Formula; System; Functional; Remark; Result
the aqueous cleavage of the Ge-Ge bond of Ge(GeH3)(OH)2-GeH3 (a cluster model of germanium) by HF2⁻; 4 further explicit waters, etchant at 1 mol/L, associative path; LC-ωPBE-D3(BJ)/SMD//B3LYP-D4; "this method missed its lab check; ωB97M-V's barriers for Ge and SiGe are far above those from measured etch rates"; "ΔG‡(25 °C, largest rise from reactants or any earlier minimum) 128.7 kJ mol⁻¹; log10 of the pseudo-first-order Eyring rate constant per bond in s⁻¹ at 25 °C and 1 mol/L etchant -9.8"
amorphous InGaZnO4 with a surface OH density of 6.9 nm⁻²; band of the Ga-O stretch of OH bonded to Ga (one mode per cell) at the reacting site after the step O-H* + Si(OEt)4 → O-Si(OEt)3* + EtOH, cell area 1.2 nm²; rev-vdW-DF2; "one small patch, and a learned potential made the glass; the product may have lower forms"; mean length of the bonds involved in the stretch 1.797 angstrom
bare GaN(10-10) surface; band of the Mo-O stretch of O bonded to Mo (one mode per cell) at the reacting site after the step MoO2Cl2 → MoO2Cl* + Cl*, cell area 1.0 nm²; r2SCAN+rVV10; the product may have lower forms; harmonic frequency 1037 cm^-1
amorphous 2:3:1 indium-gallium-zinc oxide; "O atom (neighbours Ga at 1.91 Å (which has 4 O), In at 2.10 Å (5 O), In at 2.17 Å (6 O), Zn at 2.19 Å (5 O); 2.64 Å from the defect) at an O vacancy holding one H (charge -1; as H on metal; the missing O was bonded to 1 In, 2 Ga and 1 Zn; nearest metals Ga at 1.6 Å, Ga at 1.8 Å, Zn at 2.5 Å, In at 2.8 Å and Ga at 3.3 Å)"; HSE06 ΔSCF on r2SCAN geometries; "not checked against measurements; a learned potential made the glass; metals trap two of the electrons, and in HSE06 such forms are almost never as stable as charge +1; without the cell's charged background, about 0.2 eV higher per unit of positive charge"; O 1s core-level binding energy shift relative to the O average in the defect-free film -0.93 eV